Calculated properties

* Ti2GeN (R-3m): RPA@r²SCAN ΔHf -1.11 eV/atom
* Re3MoSe2Te6 (P3m1): r²SCAN+rVV10 ΔHf -0.01 eV/atom
* HfNbNi (Ima2): HSE06 (remark: doubtful: it includes the strain energy of another functional's geometry) ΔHf -0.19 eV/atom
* ZrV2C2 (R-3m): LDA ΔHf -0.54 eV/atom
* HfV3Ga2C2 (P3m1): r²SCAN+SOC ΔHf -0.62 eV/atom
* Al3As2Sb (Imm2): PBEsol+D3 (remark: doubtful: it includes the strain energy of another functional's geometry) ΔHf -0.32 eV/atom
* MgV2Cl6 (C2/m): PET-OMat-S+D3(BJ) (machine-learned potential) (remark: not the ground state) ΔHf -1.63 eV/atom
* In4Al3N7 (R3m): PET-MAD-S 1.6 (machine-learned potential) ΔHf -0.65 eV/atom